[transition-state theory on optB88-vdW//r²SCAN+rVV10] model SiOCH: methylated a-SiO2, 2.8 Si-CH3 nm⁻², 1.4 OH nm⁻², reaction [C4H12NSi]* + Ru(cymene)(chd) → [C4H12NSi]Ru(cymene)* + chd (Ru(cymene)(chd) = (1,3-cyclohexadiene)(p-cymene)ruthenium) at a full inhibitor layer of bis(dimethylamino)dimethylsilane (bound by SiMe2(NMe2)2 + H* → SiC4H12N* + C2H7N; 0.7 per nm²), surface cell area 1.45 nm², p = 10 Pa (remark: not checked against measurements; from a constrained structure, not a true saddle; one patch of a glass that a learned potential made; the products lie above the transition state; the slab may have a lower form; the top may be a constrained point on the way into the layer; with estimated vibrations): log10 of the net rate per site in s⁻¹ at 150 °C, for this reaction in the absence of competing ones = -22.9, log10 of the net rate per site in s⁻¹ at 250 °C, for this reaction in the absence of competing ones = -18.6, log10 of the net rate per site in s⁻¹ at 350 °C, for this reaction in the absence of competing ones = -15.6